Calculated properties

At the DFT-r2SCAN level, Cs$_{2}$CdS$_{2}$ in Ibam (+1.6% (010) biaxial strain) shows a largest Cs–ligand distance in the first coordination shell of 4.208 angstrom and a strain along the (010) plane normal of -1.123 %.

According to DFT-r2SCAN, Cs2H2FCl3 in Fmm2 (+2.4% uniaxial strain along [100]) has a largest Cs–ligand distance in the first coordination shell of 3.559 angstrom and an avg. transverse strain ε$_{T}$ of -0.642 %.